1. decomposition of adsorbed Ir(CH2CHCH2)(CO)3 to adsorbed Ir(CH2CHCH2)(CO)2 and adsorbed CO on the Ir(111) surface: harmonic transition-state theory on rev-vdW-DF2 (remark: this method missed its lab check on barriers; a bond is so stretched that an adsorbate may be little more than its pieces; a ligand is bound by another atom than usual; it probably has a faster way to split) log10(k1/s⁻¹), forward step, T = 200 °C 12.3, log10(k1/s⁻¹), forward step, T = 300 °C 12.5, log10(k1/s⁻¹), forward step, T = 400 °C 12.6
2. gas-phase dissociative ionization e⁻ + MoCp2F → MoCpF + Cp⁺ + 2 e⁻: ωB97M-V//ωB97X-D3(BJ) (remark: not checked against measurements) 0 K thermochemical threshold energy 11.73 eV
3. Mo3Al in Pm-3n, point defect Cl(i), energetically preferred site, Cl with 3 Mo and 2 Al neighbors, HCl as the Cl source, H2 released: DFT-r2SCAN (remark: not checked against measurements) heat of solution without zero-point correction 7.38 eV, zero-point-corrected energy of solution ΔE_sol 7.40 eV
4. YAl3N4 in Cm, point defect P(Y), ordered alloy, chemical potentials referenced to the elemental phases: rev-vdW-DF2 with HSE06 band edges (remark: not checked against measurements) midgap formation energy 0.27 eV, ground-state defect charge for EF − EV = Eg/2 2 e
5. amorphous Ga-Zn oxide (Ga:Zn = 1:2), O atom (neighbours Zn at 1.95 Å (which has 4 O), Zn at 1.97 Å (5 O), Zn at 1.98 Å (4 O); H at 2.20 Å; 2.2 Å from the defect) with the most spin in its sphere at interstitial H (charge 0; as H on metal; nearest metals Zn at 1.6 Å, Zn at 1.7 Å, Ga at 2.6 Å, Zn at 2.7 Å and Zn at 2.9 Å): DFT-r2SCAN (remark: a learned potential made the glass; the structure isn't a minimum in HSE06; this form is never the stable one in HSE06) ¹⁷O isotropic hyperfine coupling constant -42.0 MHz, smallest-magnitude principal component of the oxygen-17 hyperfine interaction -8.0 MHz, oxygen-17 principal hyperfine parameter A of intermediate magnitude -9.0 MHz, principal ¹⁷O hyperfine coupling constant of largest magnitude -109 MHz
6. AlCl3 adsorbed on β-Si3N4(0001) with 6.0 F and 6.0 NH per nm², coverage 0.67 per nm², intact: HSE06-D3//r²SCAN+rVV10 (remark: not checked against measurements) Ead referenced to 0.5 Al2Cl6 -0.43 eV
7. Ta (tantalum) in Im-3m, interstitial silver (Ag(i)) diffusion: DFT-r2SCAN Bader charge on Ag at the saddle point -1.24 e, Ag magnetic moment at the saddle point 0.0 Bohr magnetons, saddle-point relaxation volume 26.2 Å3, minimum Ag-Ta distance at the transition state 2.41 Å
8. low-cristobalite SiO2(101) surface with 4.9 Cl per 100 Å², etch step (*O)3SiCl + HF(g) → (*O)3SiF + HCl(g) (HF replacing Cl), 1.63 nm² slab model: HSE06-D3(BJ)//r²SCAN+rVV10 with a CCSD(T) cluster correction (remark: r2SCAN+rVV10 missed its lab check on barriers) energy barrier from the adsorbed reactants to the transition state 1.54 eV, E(TS) − E(separated reactants) 1.38 eV, backward activation energy Ea,b (adsorbed products as reference) 2.11 eV, overall Ea (max. rise from any state to a later one, incl. desorption) 1.54 eV
9. gas-phase reaction Te(NCO)2 → Te(NCO) + NCO: a collision-limit estimate on r²SCAN-D4//PBE0-D3(BJ) (remark: not checked against measurements) log10 of an upper bound on the high-pressure rate constant in s⁻¹ at 200 °C -8.0, log10 of an upper bound on the high-pressure rate constant in s⁻¹ at 300 °C -3.4, log10 of an upper bound on the high-pressure rate constant in s⁻¹ at 400 °C -0.2
10. adsorption system of NH3 on hydroxylated Al2O3(0001) (α phase), 15.3 bridging OH nm^-2, molecularly adsorbed at 0.73 per nm²: RPBE-D3//r²SCAN+rVV10 (remark: not checked against measurements) E_ads (negative for stable adsorption) -0.52 eV
11. SH⁺ + Se + 2e⁻ fragmentation channel of gas-phase Se(SH) under electron ionization: B2GP-PLYP-D3(BJ)//ωB97X-D3(BJ) (remark: not checked against measurements) 0 K thermochemical threshold energy 12.92 eV
12. pristine Co(0001), ordered monolayer of the phosphonic acid C2H7O3P (R-PO(OH)2 → RPO3H* + ½ H2, R = ethyl), 4.76 molecules per square nanometre, with 1 in the computational cell: rev-vdW-DF2 (remark: not checked against measurements) ΔE_rxn per molecule (vs uncoated surface + gas, negative if favourable) -1.83 eV, grafting energy per unit area from the vapour onto the ungrafted surface (negative = favourable) -8.7 eV/nm², work function of the bare surface 5.23 eV
13. amorphous InGaZnO4 of low density (5.24 g/cm³), O atom (bonded to 2 In, 1 Ga and 1 Zn at 1.93 to 2.27 Å), defect-free, quenched sample 2: r²SCAN with semicore states (remark: such values missed their lab check; a learned potential made the glass) ¹⁷O C_Q 2.71 MHz
14. a free-standing (110) film of 3 cation layers cut from polar orthorhombic (Pca21) HfO2, polar axis c, bare: r²SCAN+rVV10 (remark: the same calculation in HSE06 missed its lab check; it may have no barrier to the lower form; only metastable; the k-mesh can miss a band edge) IP (bulk VBM, average of both sides) 5.95 eV
15. surface reaction BH3* → BH2* + H* over Rh(111) in the presence of 1.3 adsorbed acac groups per nm², 1.57 nm² cell, acac: acetylacetonate: harmonic transition-state theory on r²SCAN+rVV10//rev-vdW-DF2 (remark: the same calculation in rev-vdW-DF2 missed its lab check on clean surfaces' barriers; any barrier to entering the layer is left out; the slab's lower magnetic state isn't used) base-10 logarithm of the reaction probability per incident gas molecule at 300 °C, if not blocked by the layer 0.0
16. interstitial O in amorphous In-Zn oxide (In:Zn = 2:1), charge -2, as an oxide ion, with O bonded to In at 2.05 Å, In at 2.10 Å, In at 2.20 Å: DFT-r2SCAN (remark: a learned potential made the glass) harmonic frequency of the defect's highest localized mode with the host clamped 566 cm⁻¹, net Bader charge of that oxygen atom -1.25 e
17. GaAs (gallium arsenide), (H(i) + V(Ga)) complex, charge 0, spin 1, about Cs symmetry, nucleus: As with 4 Ga at 2.45 to 2.47 Å, 4.04 Å from the atom with the most spin, mean of 2 alike: PBEsol on HSE06 geometries (remark: the ground state is unsure; not a gapped ground state in this method; the isotropic part lacks core polarization; in a test radical the isotropic part was over 25% off the all-electron value) isotropic hyperfine coupling to arsenic-75 5.48 MHz, ⁷⁵As anisotropic hyperfine constant b (A∥ = a + 2b) 7.23 MHz
18. clean TiN(100) surface, reaction Mo(NtBu)2(NMe2)2 → Mo(NtBu)2(NMe2)* + NMe2* (Mo(NtBu)2(NMe2)2 = bis(tert-butylimido)bis(dimethylamido)molybdenum) at a full inhibitor layer of bis(dimethylamino)dimethylsilane (bound by SiMe2(NMe2)2 → SiC4H12N* + C2H6N*; 1.1 per nm²), 1.78 nm² supercell, gas pressure 10 Pa: transition-state theory on rev-vdW-DF2//r²SCAN+rVV10 (remark: not checked against measurements; a product has no bond to the surface, and might desorb; with estimated vibrations) lg(k_rev/s⁻¹), T = 250 °C 5.2
19. Si(111), with one H on each top Si atom, etch step (*Si)SiH2F → *SiF + SiH2(g) (SiH2 leaving), 1.15 nm² cell: ωB97M-V//r²SCAN+rVV10 (remark: r2SCAN+rVV10 missed its lab check on desorption; a structure isn't fully relaxed) reaction energy to the separated products 2.81 eV
20. non-crystalline In-Zn oxide of metal composition In:Zn = 1:2, O atom (bonded to 1 In and 3 Zn; 2.21 Å from the defect) at interstitial H (charge +1; as a hydroxyl; nearest metals Zn at 2.4 Å, Zn at 2.6 Å, Zn at 2.6 Å, In at 2.7 Å and Zn at 2.8 Å): DFT-r2SCAN (remark: not checked against measurements; a learned potential made the glass; without the cell's charged background, about 0.2 eV higher per unit of positive charge; with the core hole its sign may differ) initial-state chemical shift of the O 1s binding energy from its mean in the defect-free film 0.28 eV, O 1s binding energy shift in the initial-state approximation, relative to the same atom without the defect 0.12 eV
21. rutile tin dioxide in P42/mnm, point defect V(O), charge state 0: DFT-r2SCAN (remark: such values missed their lab check) ΔEB(O 1s) w.r.t. perfect bulk (initial-state approx., 1 atom, 2.6 Å from defect center) 0.03 eV, average initial-state O 1s core-level shift (CLS, binding-energy scale) from pristine bulk for 4 atoms in the shell 2.9 Å from the defect center, lower in value of the shell's 2 environments 0.06 eV, initial-state O 1s core-level binding energy shift relative to the pristine crystal, averaged over 4 atoms at 2.9 Å from the defect center (higher value of 2 inequivalent site types at that distance) 0.17 eV, initial-state O 1s core-level shift (CLS) in binding energy vs. pristine bulk, mean over 2 atoms 3.2 Å from the defect centre -0.02 eV, initial-state O 1s core-level shift (CLS) in binding energy vs. pristine bulk, mean over 2 atoms 3.5 Å from the defect centre 0.00 eV
22. TlCu2S2 in I4/mmm, cell and coordinates from the r²SCAN meta-GGA: PBEsol + Boltzmann transport with a constant mean free path (remark: not checked against measurements) transverse orbital magnetoresistance Δρ/ρ at Bλ = 100 T nm (averaged over three axes) 0.99 %, transverse orbital magnetoresistance Δρ/ρ at Bλ = 1000 T nm (averaged over three axes) 38 %, longitudinal Lorentz-force magnetoresistance Δρ/ρ0 (three-axis mean, B × mean free path = 100 T nm) 0.47 %, longitudinal Lorentz-force magnetoresistance Δρ/ρ0 (three-axis mean, B × mean free path = 1000 T nm) 16 %
23. a-TiO2 (4.1 OH/nm²), reaction [C2H5O]* + Ru(tmm)(CO)3 → [C2H5O]Ru(tmm)(CO)2* + CO (Ru(tmm)(CO)3 = tricarbonyl(trimethylenemethane)ruthenium) at a full inhibitor layer of ethanol (bound by EtOH + OH* → C2H5O* + H2O; 4.1 per nm²), less one molecule per cell,, 1.46 nm² supercell, gas pressure 10 Pa: transition-state theory on r²SCAN+rVV10 (remark: not checked against measurements; one patch of a glass that a learned potential made; with estimated vibrations) Arrhenius desorption energy E_des of the gaseous product, T = 250 °C 0.23 eV, log10 of the prefactor of desorption of the gaseous product in s⁻¹ at 250 °C 14.3, log10(k_des/s⁻¹) of the gaseous product at 250 °C 12.1
24. Pd2Al in Pnma, r²SCAN meta-GGA geometry, axes labelled c, a, b from longest to shortest: r²SCAN + SOC + Boltzmann transport with a constant mean free path (remark: not checked against measurements) transverse orbital magnetoresistance Δρ/ρ at Bλ = 100 T nm (averaged over three axes) 2.2 %, transverse orbital magnetoresistance Δρ/ρ at Bλ = 1000 T nm (averaged over three axes) 52 %, longitudinal Lorentz-force magnetoresistance Δρ/ρ0 (three-axis mean, B × mean free path = 100 T nm) 1.1 %, longitudinal Lorentz-force magnetoresistance Δρ/ρ0 (three-axis mean, B × mean free path = 1000 T nm) 22 %
25. V_O in a-In-Ga-Zn-O (In:Ga:Zn = 3:1:2), mean over 3 sites with 2 In + 1 Ga + 1 Zn around the O site, Fermi level at the conduction band minimum, against ½O2: DFT-HSE06 (remark: a learned potential made the glass; not checked against measurements; some of its traps are shallow in r2SCAN, and may ionise in a larger cell) ΔEf (charge 0) 3.18 eV
26. C (carbon) in Fd-3m, tensile axis ∥ [111], all other σij = 0: DFT-r2SCAN (remark: not checked against measurements) engineering strain at the peak of the tensile stress–strain curve 12.5 %
27. the reaction HCHO* → CH2* + O* on Ru/Si-terminated CsCl-type RuSi(110): optB88-vdW//rev-vdW-DF2 (remark: not checked against measurements) ΔE_rxn (species adsorbed separately) -0.22 eV
28. electron ionization of gaseous Rh(CO)(NH3) with neutral loss of Rh(CO) to leave NH3⁺ and 2 free electrons: PBE0-D3(BJ)//ωB97X-D3(BJ) (remark: not checked against measurements) 0 K thermochemical threshold energy 11.36 eV
29. hydroxylated monoclinic ZrO2 (-111) facet with 4.5 μ-OH groups per nm², C atom (in C6H18HfN3; bonded to 3 H and N; one of 6 alike) of the adsorbed product of the step O-H* + Hf(NMe2)4 → O-Hf(NMe2)3* + HNMe2, θ = 0.75 nm⁻²: PBEsol ΔSCF on r²SCAN+rVV10 geometries (remark: not checked against measurements; the product may have lower forms) C 1s ΔBE (ref.: C bound to 3 H and 1 N in gaseous Hf[N(CH3)2]4) -0.93 eV
30. HfO2 with the monoclinic P21/c structure, Ca acceptors on 3.12% of the cation sublattice, O-site vacancies (1.56%) providing charge compensation, coherent with the (111) plane of the polar phase at 0% biaxial strain, in its own most stable orientation, one SQS supercell (Hf31CaO63): DFT (LDA) (remark: not checked against measurements; the monoclinic phase is strongly distorted) calculated VBM–CBM gap (counting any defect levels) 3.81 eV
31. pristine Mo(110), Si atom (in C3H9Si; bonded to 3 C, and to 3 Mo of the surface) of the adsorbed product of the step SiHMe3 → SiMe3* + H*, θ = 0.89 nm⁻²: r²SCAN ΔSCF on r²SCAN+rVV10 geometries (remark: its lab check passed, but had no case like this; the product may have lower forms) binding energy of the Si 2p3/2 photoemission line (zero at the Fermi level, calibrated using one measured line) 99.79 eV
32. tetragonal (P42/nmc) Hf0.5Zr0.5O2 with Ga on 12.5% of the cation sites and compensating vacancies on 3.12% of the O sites, clamped to the polar phase's (111) plane at -2% biaxial strain, in its own lowest orientation, one quasi-random Hf14Zr14Ga4O62 cell: r²SCAN+rVV10 (remark: this method missed its lab check; the tetragonal cell is distorted, and is tetragonal only on average; linear only in small fields) ⟨ε^S⟩, static relative permittivity 25.7, strain-clamped static relative permittivity normal to the film, c axis at about 55° to the normal 28.0, minimum principal value of the static relative permittivity tensor at fixed strain 24.0, middle eigenvalue of the static dielectric tensor at fixed strain 24.4, highest principal component of the static clamped-strain permittivity 28.8